At the DFT (LDA) level, (Ca, Hf) co-substituted perovskite BaTiO3 (4 Ca on Ba sites and 4 Hf on Ti sites per 8 formula units) (single quasi-random supercell, zero stress) (remark: not checked against measurements; the perovskite cell's tilts and polarity may come from its cation order) shows an E_form from 0.5 perovskite-type BaTiO3 and 0.5 perovskite-type CaHfO3 of 207.0 meV per formula unit.